crystal; symmetry; method; remark; lowest q = 0 optical phonon frequency ν_opt (minus sign if imaginary) [cm-1]
W₅Mn₃; I4/mmm; DFT-PBEsol; doubtful; 111.1
ScNiCr₂O₆; R3; MACE-MPA-0 (machine-learned potential); not the ground state; 192.6